DFT results

tetragonal CsCe2AgS5 (space group I4/mcm, tetragonal)
functional: r²SCAN+rVV10
energy above hull: 66 meV/atom
cohesive energy: 4.77 eV/atom
density: 5.13 g/cm³